Computed values

| Compound | Case | Method | Remark | Result |
|---|---|---|---|---|
| SiI2N(CH3)2(ads) → N(CH3)2(ads) + SiI2(ads) on C54-TiSi2(131), Si/Ti-terminated, Miller indices referred to axes a < b < c | - | optB88-vdW//rev-vdW-DF2 | not checked against measurements; an adsorbate has partly split | reaction energy (each species adsorbed separately) 0.15 eV |
| Ti(0001) with its terrace covered by 3.4 I per nm² | etch step *TiI2 + *I → TiI3(g) (the Ti is an adatom, and takes I from the terrace), simulation cell with a 1.19 nm² cross-section parallel to the surface | RPBE//r2SCAN+rVV10 | not checked against measurements; its electronic state is in doubt; r2SCAN+rVV10's magnetism here may be an artefact; the product is barely a minimum | reaction energy (to the adsorbed products, before desorption) 0.34 eV |
| LiF(100) | ligand transfer F* + In(CH3)3 → CH3* + InF(CH3)2, which hands CH3 to a top Li atom (originally bonded to 5 F), 1.18 nm² cell | RPBE//r2SCAN+rVV10 | not checked against measurements; the ligand ends on another atom | reaction energy (from the separated reactants to the separated products) 2.27 eV |
| Y2O3 glass | reaction Y-O + NH3 → Y-NH2 + H-O of one molecule with one Y-O bond, on average for 3 bonds taken as representative | PBE0-D3(BJ) on r2SCAN+rVV10 geometries | the same calculation in r2SCAN+rVV10 missed its lab check on reaction energies; a learned potential made the glass; the search is unsure in glasses with a metal; many such bonds gave no path; at some sites the attacked bond doesn't fully break; includes a settling of the glass itself; at some sites it includes a lasting rearrangement of the glass | reaction energy (from the free gas and the empty glass, negative if favourable) 0.77 eV |
| Si3H8* dissociation to SiH3SiH2SiH2* and H* on NiSi(010) with mixed Ni/Si termination (indexed with b < a < c) | - | optB88-vdW//rev-vdW-DF2 | not checked against measurements; an adsorbate has partly split | reaction energy (each species adsorbed separately) -0.94 eV |
| Ir(cyclo[CCH2CH2CHCHCH2CH2CH])* → Ir* + cyclo[CCH2CH2CHCHCH2CH2CH]* on the Ir(111) surface bearing 3.9 N per nm² | 1.03 nm² of surface per periodic cell | RPBE//rev-vdW-DF2 | this method puts whole depositions too far uphill; the layer rearranges into a higher form than its reference, and a lower one may exist | reaction energy (each species adsorbed separately) 1.75 eV |
| bond scission of adsorbed CNH2 that gives CNH* and H* on platinum (111) | - | rev-vdW-DF2 | not checked against measurements | reaction energy (each species adsorbed separately) 0.63 eV |
| the reaction Hf(NH)F4* → Hf(NH)F3* + F* on Hf/N-terminated HfN(100) | - | r2SCAN+rVV10//rev-vdW-DF2 | this method puts whole depositions too far uphill | reaction energy (each species adsorbed separately) 0.47 eV |
| F-terminated Si(100)-(2×1) (one F per dimer atom) | etch step (*Si)2(*SiF)SiF → the surface without it + SiF2(g) (SiF2 leaving, with its neighbour's F; biaxially strained by +2%), computational cell spanning 1.23 nm² in the surface plane | HSE06-D3(BJ)//r2SCAN+rVV10 | r2SCAN+rVV10 missed its lab check on desorption; for the first to leave a perfect terrace | reaction energy (to the separated products) 5.23 eV; desorption energy of the gaseous product 0.43 eV |
| the reaction AlHI* → AlH* + I* on Al-terminated D023-ZrAl3(110) | - | r2SCAN+rVV10//rev-vdW-DF2 | this method puts whole depositions too far uphill | reaction energy (each species adsorbed separately) -0.18 eV |
| the reaction CNH* → CN* + H* on Si-terminated HfSi(210) (axes b < c < a) | - | RPBE//rev-vdW-DF2 | not checked against measurements | reaction energy (each species adsorbed separately) 0.05 eV |
| InN(0001) with adsorbed H | reaction SiH2(g) + H* → SiH3* (insertion in a surface bond) at a surface In atom, three-quarters of the surface atoms H-terminated, A = 1.30 nm² per cell | r2SCAN+rVV10 | not checked against measurements; a structure isn't fully relaxed; the path's product lies well above the lowest | reaction energy (from the separated reactants to the product) -2.17 eV |
| fluorinated β-Ga2O3(010) with 11.6×10¹⁴ F/cm² | ligand transfer F* + AlCl(CH3)2 → Cl* + AlF(CH3)2, which hands Cl to a top Ga atom (originally bonded to 3 F and 2 O), simulation cell with a 1.37 nm² cross-section parallel to the surface | r2SCAN+rVV10 | not checked against measurements; the ligand ends on another atom; the surface is metastable, as it has a lower form | reaction energy (from the most strongly bound state found to the separated products) 2.69 eV |
| amorphous SiOCN with 11% H (modelled as Si40O40N18C10H14) | reaction Si-O + CH3OH → Si-OCH3 + H-O of one molecule with one Si-O bond, at one 1.63 Å bond picked for a low transition state, with the attacked Si bonded to 4 O, and the leaving O to 2 Si at an angle of 156° to the bond | PBE0-D3(BJ) on r2SCAN+rVV10 geometries | the same calculation in r2SCAN+rVV10 missed its lab check on reaction energies; the glass is a bond-switching model | reaction energy (from the free gas and the empty glass, negative if favourable) -0.83 eV |
| NH2* + O* → NH* + OH* over the Mo/Si-terminated (110) face of tetragonal MoSi2 | - | RPBE//rev-vdW-DF2 | not checked against measurements | reaction energy (each species adsorbed separately) 0.16 eV |
| decomposition of surface-bound Ni(CO) to Ni* and CO* on Al-terminated Ni2Al3 (10-11) | - | RPBE//rev-vdW-DF2 | this method puts whole depositions too far uphill | reaction energy (each species adsorbed separately) 0.84 eV |
| amorphous Si3N4 with 4.3 NH2 and 4.3 NH per nm² | etch step (*N)SiF3 + HF(g) + HF(g) → *NH + HF(g) + SiF4(g) (HF breaking the last Si-N back bond, with a second HF as the proton's relay; once the site has reacted with 2 HF), initial bond lengths at one Si site: Si–F 1.58, 1.58, 1.58 Å, Si–N 1.67 Å, cell area 1.16 nm² | HSE06-D3(BJ)//r2SCAN+rVV10 | not checked against measurements; its edge-sharing tetrahedra may be unusually reactive; one patch of a glass that a learned potential made; one site of one small amorphous model; the surface is metastable, as it has a lower form | reaction energy (from the separated reactants to the separated products) 0.00 eV; reaction energy (from the separated reactants to the adsorbed products, before desorption) -0.97 eV; desorption energy of both gaseous products 0.97 eV |
| amorphous GeSe2 | reaction Ge-Se + HF → Ge-F + H-Se of one molecule with one Ge-Se bond, at one 2.38 Å bond picked as typical, with the attacked Ge bonded to 4 Se, and the leaving Se to 2 Ge at an angle of 80° to the bond | r2SCAN on r2SCAN+rVV10 geometries | the same calculation in r2SCAN+rVV10 missed its lab check on reaction energies; a learned potential made the glass | reaction energy (from the free gas and the empty glass, negative if favourable) 0.43 eV |
| reaction Al(hfac)I* → Al(hfac)* + I* on Al/Cu-terminated η2-CuAl(001) (axes b < c < a) | hfac: hexafluoroacetylacetonate | RPBE//rev-vdW-DF2 | this method puts whole depositions too far uphill | reaction energy (each species adsorbed separately) 0.41 eV |
| SiH3Cl* → SiH3* + Cl* on the Si-terminated NbSi2(10-12) surface with 3.9 N(CH3)2/nm² preadsorbed | 1.53 nm² of surface per periodic cell | rev-vdW-DF2 | not checked against measurements; an adsorbed state may be short-lived; the surface itself rearranges | reaction energy (each species adsorbed separately) -0.75 eV |
| Br elimination from adsorbed SiBrCl to adsorbed SiCl on Si-terminated ZrSi2(021) (lattice axes c < a < b) | - | rev-vdW-DF2 | not checked against measurements | reaction energy (each species adsorbed separately) -0.95 eV |
| splitting of SiI3N(CH3)2* into N(CH3)2* and SiI3* on the Mo5Si3(110) surface with silicon as the outermost layer | - | rev-vdW-DF2 | not checked against measurements | reaction energy (each species adsorbed separately) -1.74 eV |
| reaction AlH(CH3)2* + RuCl2(CO)3* → AlH(CH3)2Cl* + RuCl(CO)3* on the Al/Ru-terminated RuAl(110) surface | - | rev-vdW-DF2 | this method puts whole depositions too far uphill | reaction energy (each species adsorbed separately) -0.24 eV |
| otherwise clean Si0.5Ge0.5(001)-(2×1) coherently strained to Si (−2.0% strain) | reaction SbH* → Sb* + H* (decomposition of an adsorbed fragment; the group's H moves to a surface Si atom that is two bonds from its site) bridging the two atoms of one dimer (Si and Si), cell cross-section 2.36 nm² parallel to the surface | rev-vdW-DF2//r2SCAN+rVV10 | not checked against measurements; one random arrangement of the alloy | reaction energy -0.18 eV; reaction energy (to the product, at the best site found) -0.10 eV |